Relaxed structures from a DFT study of these cases:
- bulk polar (Pca21) ZrO2; stress-free
- bulk hcp Hf; stress-free
- a shorted capacitor of polar (Pca21) ZrO2 (001) between Hf(0001) electrodes; 8 cation planes thick, hcp Hf strained to fit the film, abrupt single-domain model

They can include metastable forms, forms that only their symmetry keeps from distorting, and reference structures, such as a clean host or a free molecule. Many lattices were held, and may come from another functional. Learned potentials proposed many of the starting structures, and made any amorphous part.

A periodic stack of film and electrode (40 Hf, 96 O and 48 Zr atoms), relaxed in r2SCAN+rVV10 with its third lattice vector free:
184
Lattice="5.2694 0 0 0 15.1772 0 2.1131 -4.0122 30.8227" pbc="T T T"
Zr 5.09 5.079 0.008
Zr 2.466 7.741 -0.002
O 3.347 1.02 0.706
O 0.7 1.686 0.702
O 0.732 6.694 0.713
O 0.707 11.724 0.726
O 3.349 6.085 0.765
O 3.344 11.052 0.756
O 4.004 3.679 1.123
O 1.357 9.097 1.13
O 3.96 13.713 1.077
O 1.317 14.199 1.117
O 1.37 4.052 1.208
O 3.991 8.68 1.233
Zr 2.714 -0.019 2.436
Zr 5.356 2.677 2.48
Zr 2.735 5.038 2.488
Zr 5.367 7.711 2.504
Zr 2.731 10.07 2.511
Zr 5.337 12.775 2.455
O 4.487 0.973 3.192
O 1.844 1.645 3.21
O 4.516 6.029 3.235
O 1.868 6.717 3.244
O 1.835 11.762 3.214
O 4.472 11.105 3.25
O 3.779 3.653 3.718
O 1.143 4.024 3.747
O 1.144 9.089 3.739
O 3.761 13.782 3.689
O 1.128 14.134 3.702
O 3.788 8.713 3.771
Zr 5.04 -0.034 4.996
Zr 2.406 2.654 5.018
Zr 5.053 5.021 5.038
Zr 2.411 7.719 5.049
Zr 5.041 10.087 5.044
Zr 2.406 12.776 5.002
O 3.275 0.957 5.727
O 0.635 1.654 5.732
O 3.278 6.026 5.75
O 0.647 6.717 5.775
O 3.277 11.088 5.761
O 0.652 11.772 5.76
O 3.987 3.648 6.268
O 1.355 4.026 6.278
O 3.989 8.717 6.314
O 1.354 9.095 6.306
O 3.993 13.764 6.265
O 1.355 14.146 6.262
Zr 2.732 -0.047 7.549
Zr 5.359 2.652 7.561
Zr 2.721 5.022 7.563
Zr 5.374 7.737 7.586
Zr 2.737 10.096 7.586
Zr 5.372 12.784 7.567
O 4.486 0.958 8.28
O 1.874 1.657 8.252
O 4.493 6.042 8.28
O 1.855 6.718 8.324
O 4.503 11.089 8.31
O 1.869 11.784 8.297
O 1.157 -1.023 8.82
O 3.783 3.66 8.792
O 1.148 4.032 8.801
O 3.789 13.767 8.833
O 3.795 8.724 8.865
O 1.16 9.101 8.867
Zr 5.025 -0.05 10.116
Zr 2.424 2.634 10.086
Zr 5.065 5.047 10.074
Zr 2.412 7.745 10.134
Zr 5.042 10.085 10.139
Zr 2.408 12.796 10.127
O 5.89 1.673 10.744
O 3.298 6.066 10.828
O 5.926 11.771 10.82
O 3.311 0.996 10.897
O 5.945 6.715 10.901
O 3.296 11.102 10.892
O 3.99 3.693 11.279
O 1.36 4.036 11.321
O 3.967 -1.401 11.402
O 1.332 -1.028 11.367
O 4.002 8.715 11.432
O 1.372 9.098 11.441
Zr 5.335 2.677 12.561
Zr 2.728 5.032 12.602
Zr 5.359 12.739 12.649
Zr 2.703 -0.094 12.748
Zr 5.408 7.757 12.696
Zr 2.789 10.086 12.724
O 1.763 1.645 13.201
O 4.498 6.057 13.369
O 4.549 11.014 13.445
O 1.867 11.755 13.426
O 4.353 1.127 13.584
O 1.816 6.64 13.557
O 3.819 3.687 13.754
O 1.205 3.97 13.842
O 3.847 -1.543 13.931
O 1.07 -1.038 13.874
O 3.87 8.659 14.026
O 1.251 9.097 14.031
Zr 2.521 2.404 14.98
Zr 5.152 5 15.075
Zr 4.736 -0.064 15.245
Zr 2.318 12.899 15.188
Zr 2.386 7.744 15.299
Zr 5.033 10.002 15.336
O 3.686 11.427 16.044
O 6.188 1.319 16.052
O 3.86 3.801 16.123
O 3.776 6.338 16.071
O 6.38 11.393 16.213
O 1.166 6.289 16.278
O 6.171 -1.265 16.368
O 1.295 3.738 16.352
O 3.652 1.372 16.536
O 3.592 -1.262 16.641
O 3.715 8.825 16.581
O 6.371 8.814 16.608
Zr 2.136 0.121 17.343
Zr 2.616 4.989 17.447
Zr 5.119 2.74 17.454
Zr 5.052 7.373 17.537
Zr 5.035 12.474 17.534
Zr 2.53 10.328 17.6
O 3.391 3.157 18.711
O 6.206 1.464 18.793
O 3.389 6.55 18.821
O 3.339 12.264 18.771
O 6.119 -1.266 18.913
O 3.374 0.154 19.054
Hf 4.476 4.803 19.867
Hf 1.758 3.234 20.136
Hf 4.362 10.715 20.097
Hf 1.693 12.251 20.142
Hf 4.319 1.698 20.245
Hf 4.295 -1.383 20.252
Hf 1.726 6.307 20.25
Hf 1.636 0.142 20.4
Hf 4.298 7.78 20.418
Hf 1.657 9.252 20.439
Hf 5.225 3.261 22.618
Hf 5.237 -2.898 22.7
Hf 2.636 4.748 22.695
Hf 5.244 6.203 22.732
Hf 2.553 -1.404 22.773
Hf 5.111 0.159 22.774
Hf 2.541 1.729 22.759
Hf 5.189 9.276 22.834
Hf 2.602 10.8 22.762
Hf 2.549 7.732 22.923
Hf 4.358 1.731 25.324
Hf 6.941 3.242 25.345
Hf 6.924 -2.857 25.39
Hf 4.266 -1.348 25.438
Hf 4.269 4.735 25.393
Hf 4.327 10.792 25.386
Hf 6.947 0.148 25.456
Hf 6.878 6.205 25.541
Hf 4.287 7.697 25.487
Hf 6.966 9.239 25.468
Hf 2.64 1.718 27.774
Hf 5.248 3.228 27.828
Hf 2.537 10.819 27.801
Hf 5.17 -2.851 27.897
Hf 5.162 0.197 27.889
Hf 5.145 9.259 27.857
Hf 2.522 -1.372 27.976
Hf 2.598 4.725 27.985
Hf 2.529 7.75 28.037
Hf 5.157 6.232 28.091
O 6.227 1.661 29.097
O 3.307 9.442 29.239
O 6.006 10.731 29.151
O 6.045 -1.258 29.289
O 3.353 0.172 29.367
O 6.086 4.605 29.382
Zr 4.49 -1.353 30.747
Zr 7.197 -3.972 30.799
Zr 7.145 6.067 30.814
Zr 4.517 8.646 30.808
